Calculated properties

r²SCAN gives In$_4$Al$_3$P$_4$Sb$_3$ (R3m, rhombohedral) (remark: doubtful) a lattice thermal conductivity parallel to c (300 K) of 8.403 W/m·K.

Stillinger-Weber (force field) predicts that Cd3ZnS3Te (P3m1) (+1.5% biaxial strain in the (0001) plane) has a volume of 26 Å³/atom.

DFT-LDA gives CdGe2Cl6 (C2/m) a lowest ω$_{opt}$(Γ) (< 0 if imaginary) of 37.41 cm-1.

r²SCAN predicts that B2 MnRh (under biaxial strain of +0.8% in the (110) plane) has a net spin moment of 2.1 Bohr magnetons per atom.